amorphous-state ZrF₄, reaction Zr(OCH3)2* + F* + CH3OH(g) → Zr(OCH3)3* + HF(g) at a top Zr atom (originally bonded to 6 F), 1.39 nm² slab cell
functional: rev-vdW-DF2//r²SCAN+rVV10
remark: not checked against measurements; a state may be metastable; one site of one small amorphous model
ligand-uptake reaction energy: 0.27 eV

ZrC [Fm-3m], Ti on Zr's site
functional: RPBE on r²SCAN geometries
remark: not checked against measurements
dissolution energy of Ti with elemental bulk Ti and Zr as reference states: 0.59 eV

Si_2O≡Si• dangling bond with added SH, near the HfO₂/Si(001) interface, bottom interface Si(001)/HfO₂, no. 2, 0.6 Å on the Si side
functional: HISS
remark: one site in one model; the site was built around H, so may be tight; a lower structure may be missing; the passivant also bonds to other atoms; not checked against measurements
passivation reaction energy (negative if exothermic) exchanging atoms with orthorhombic S8 and H2 molecules (Fermi level at mid-gap of Si): -2.08 eV
passivation reaction energy ΔEr (products minus reactants, H₂S source, 1/2 H₂ by-product, EF at mid-gap of Si): -1.58 eV

V_O–N complex near the a-HfO₂/a-SiO₂ interface, distance from interface 1 into the amorphous SiO₂: 0.8 Å
functional: HISS
remark: one site in one model; the same calculation in HSE06 missed its lab check
E(+1/0) − EV, with EV of amorphous HfO₂: 0.97 eV
E(0/-1) − EV, with EV of amorphous HfO₂: 2.33 eV

GeS₂ with an amorphous structure, reaction Ge-S + NH3 → Ge-NH2 + H-S of one molecule with one Ge-S bond, one bond chosen as representative, 2.23 Å long, coordination 4 S at the attacked Ge and 2 Ge at the leaving S, angle at that S 109°
functional: r²SCAN on r²SCAN+rVV10 geometries
remark: the same calculation in r2SCAN+rVV10 missed its lab check on reaction energies; a learned potential made the glass; other bonds change too
reaction energy ΔE referenced to the isolated molecule and the bare glass, negative if favorable: 0.74 eV

Ni(CO)₄* on H-precovered Ni-terminated δ-Ni₂Si(100) (cell axes ordered b < a < c, 7.6 H per nm²), slab cell with a surface area of 1.05 nm²
functional: rev-vdW-DF2
remark: the layer rearranges into a higher form than its reference, and a lower one may exist; an adsorbed state may be short-lived; it may split as it lands
shortest Ni_ads–Ni_surf distance: 2.50 Å
d_min(C–Ni), adsorbate C to surface Ni: 1.84 Å
d_max(Ni-C) within the adsorbate: 2.01 Å
d_max(C-O) within the adsorbate: 1.17 Å

amorphous multicomponent oxide with In, Ga and Zn cations in a mole ratio of 3:2:1, Ga atom (bonded to 4 O; 3.01 Å from the defect) at an O vacancy with one H 2.4 Å away (charge -1; as H on metal; the missing O was bonded to 1 In, 1 Ga and 2 Zn; the metals nearest to the vacant site are In at 1.7 Å, In at 1.9 Å, Ga at 2.5 Å, In at 2.5 Å and In at 3.4 Å)
functional: HSE06 on r²SCAN geometries
remark: such values missed their lab check; a learned potential made the glass; it may ionize in a larger cell; metals trap two of the electrons, and in HSE06 such forms are almost never as stable as charge +1
⁷¹Ga quadrupolar coupling constant C_Q: 15.5 MHz

Mo replacing Si at the (131) twin boundary in C54-phase TiSi₂, one impurity atom per 0.73 nm², a being the shortest cell edge and c the longest
functional: DFT-PBEsol
remark: not checked against measurements
Rice-Wang change in cleavage work per impurity atom (negative when embrittling), impurity left in place on cleavage: 0.29 eV